DFT results

DFT-r2SCAN gives the complex formed by a carbon-for-arsenic substitution and interstitial hydrogen in gallium arsenide (charge 0, atom: As with 4 Ga at 2.40 to 2.48 Å, 3.5 Å from the defect) a net Bader charge on As in the ground state of -0.66 e and a Δq_Bader(As) relative to the pristine bulk of 0.01 e.